Computed values

orthorhombic Zn<sub>2</sub>In<sub>2</sub>RhVO<sub>9</sub> (space group C222<sub>1</sub>, No. 20)
functional: DFT-HSE06
calculated band gap: 2.65 eV

orthorhombic Fe<sub>5</sub>Co<sub>4</sub>Al (space group Amm2, No. 38)
functional: DFT-r2SCAN
calculated density: 7.90 g/cm3
energy above the convex hull of competing phases: 16 meV per atom
crystal binding energy relative to isolated atoms: 4.81 eV per atom

trigonal Mo<sub>8</sub>Ir (space group P-31m, No. 162), treated as non-magnetic
functional: DFT-r2SCAN
calculated density: 11.43 g/cm3
crystal binding energy relative to isolated atoms: 5.75 eV per atom
DOS at E<sub>F</sub>: 0.77 per eV per atom

trigonal Co<sub>2</sub>Be<sub>2</sub>B (space group P-3m1, No. 164)
functional: DFT-PBEsol
calculated density: 5.37 g/cm3
energy above the convex hull of competing phases: 401 meV per atom
DOS at E<sub>F</sub>: 0.42 per eV per atom

rhombohedral Ag<sub>8</sub>SF<sub>6</sub> (space group R-3, No. 148)
functional: HSE06 with spin-orbit coupling where it matters, at 300 K
HSE06 density-of-states hole mass m<sub>dh</sub>: 3.42 m_0
electron density-of-states effective mass (HSE06): 0.40 m_0

rhombohedral Hf<sub>3</sub>NH<sub>2</sub> (space group R-3m, No. 166)
functional: DFT-PBEsol
bulk elastic modulus: 178 GPa

orthorhombic ScTi<sub>4</sub>N<sub>5</sub>(010) surface (space group Immm, No. 71)
functional: DFT-r2SCAN
surface formation energy: 1.45 J/m²

cubic SrPd<sub>3</sub>O<sub>4</sub> (space group Pm-3n, No. 223)
functional: DFT-r2SCAN
ΔH<sub>f</sub>: -1.32 eV per atom